DFT results

a rearranged form of fluorinated monoclinic HfO2(-111), with F, after adsorbing 0.8 HF per nm², 1.31 nm² cell by HSE06//r2SCAN+rVV10 (remark: a rebuilt layer, which a real surface needn't reach) -> surface-modification-induced change in vacuum level relative to the electrostatic potential at the slab center -0.40 eV
α-cristobalite SiO2(101) terminated by 4.9 non-geminal single silanol groups per nm², reaction O-Ta(NMe2)4* + NH3 → O-Ta(NH2)(NMe2)3* + HNMe2 (co-reactant's ligand exchange; following O-H* + Ta(NMe2)5 → O-Ta(NMe2)4* + HNMe2; the grafted Ta is bonded to one O of the surface), 1.63 nm² surface cell by rev-vdW-DF2//r2SCAN+rVV10 (remark: not checked against measurements) -> energy of adsorption before reaction, with negative values for bound states -0.48 eV, E(separated products) − E(separated reactants) 0.26 eV, reaction energy ΔE, separated reactants → separated products, at the most favorable site found -0.10 eV, E_rxn with the gaseous product still adsorbed, relative to the separated reactants -0.51 eV, desorption energy of the gaseous product 0.77 eV